Sc2InAlO6 (space group R3); PBEsol; E_form -2.97 eV per atom
AlBNAs (space group R3m); LDA (remark: doubtful: it includes the strain energy of another functional's geometry); E_form -0.39 eV per atom
gallium(II) sulfide (space group P63mc); PBE+D4 (remark: doubtful: it includes the strain energy of another functional's geometry); E_form -0.76 eV per atom; vs lab value: GaS (P63/mmc): formation enthalpy = -46.4 kcal/mol (298 K, combustion calorimetry)
YScAlN3 (space group Imm2); PET-OMat-S+D3(BJ) (machine-learned potential); E_form -1.62 eV per atom
B3NAs2 (space group P3m1); PET-OMAD-S (machine-learned potential); E_form 0.13 eV per atom
CrNbS4 (space group P-6m2); rVV10 (remark: doubtful); E_form -0.91 eV per atom
Zr10Al3Sb3 (space group P-62m); PBEsol (remark: doubtful: it includes the strain energy of another functional's geometry); E_form -0.61 eV per atom
Ti3VSi4 (space group Pmmm); RPBE (remark: doubtful: it includes the strain energy of another functional's geometry); E_form -0.41 eV per atom
Fe6ZnSi (space group P2/m); MACE-MPA-0 (machine-learned potential); E_form -0.01 eV per atom
GaAl2AsSb2 (space group Imm2); PBEsol; E_form -0.18 eV per atom
InAlO3 (space group Cc); MACE-MPA-0 (machine-learned potential); E_form -2.36 eV per atom
ScCdSi (space group P-6m2); PET-OMat-S (machine-learned potential); E_form -0.25 eV per atom
LuYIn2 (space group Fm-3m); PBE; E_form -0.44 eV per atom
Pb2SnTiO6 (space group Pmm2); PBE; E_form -1.85 eV per atom
Ag2CoSiO4 (space group Pc); PBE+U; E_form -1.65 eV per atom
SrPbSn2O6 (space group Amm2); PBE; E_form -1.76 eV per atom
CdMg4S3Se2 (space group R3m); r2SCAN+rVV10; E_form -1.43 eV per atom
RbCaHfNbO6 (space group F-43m); MACE-MPA-0 (machine-learned potential); E_form -2.97 eV per atom
yttrium nitride (space group P63/mmc), initialized in the NiAs-type phase; PET-MAD-S 1.6 (machine-learned potential); E_form -1.64 eV per atom; vs lab value: YN (fcc, Fm-3m): formation enthalpy = -71.5 kcal/mol (298 K)
LaCoInGa (space group Cmmm); PBEsol; E_form -0.38 eV per atom
WTiSi (space group Cmcm); LDA; E_form -0.17 eV per atom
SnPb3Ge4 (space group Pmm2); MACE-MPA-0 (machine-learned potential); E_form 0.20 eV per atom
ordered In0.5Ga0.5As (space group Cm); PET-MAD-S 1.6 (machine-learned potential); E_form -0.39 eV per atom
copper gallium diselenide (space group P4/mmm); LDA; E_form -0.26 eV per atom; vs lab value: CuGaSe2 (I-42d): formation enthalpy = -316.6 kJ/mol